Calculated properties

| compound | symmetry | functional | Co3CuAl3–Ir3CuAl3 mixing energy (R3m endmembers as reference) [meV atom⁻¹] |
|---|---|---|---|
| Al6Cu2Ir3Co3 | #6 | MACE-MPA-0 (machine-learned potential) | -6.947 |